{"compound": "copper metavanadate", "space_group": "P-1, #2", "system": "uniaxial strain ε = +2% along [001]", "method": "HSE06", "remark": "doubtful", "hole conductivity effective mass (directional harmonic mean) [m_0]": 2.598}
{"compound": "CdInGaGeN4", "space_group": "I-4", "system": "-1% uniaxial strain along [100]", "method": "PBEsol", "hole conductivity effective mass (directional harmonic mean) [m_0]": 0.214, "strain-induced change in total energy [meV atom⁻¹]": 0.547, "longitudinal stress in uniaxial tension (+) or compression (−) [GPa]": -1.259}
{"compound": "KTl2TaSe4", "space_group": "I-42m, #121", "system": "using the RbTl2TaSe4 cell parameters", "method": "PBEsol", "hole conductivity effective mass (directional harmonic mean) [m_0]": 0.533, "VRH shear modulus G [GPa]": 4.54, "polycrystalline Young's modulus (Hill) [GPa]": 12.53, "C11 [GPa]": 51.20, "C12 [GPa]": 7.62}
{"compound": "Cu2ZnHfSe3Te", "space_group": "Cm, #8", "method": "PBEsol", "hole conductivity effective mass (directional harmonic mean) [m_0]": 0.203}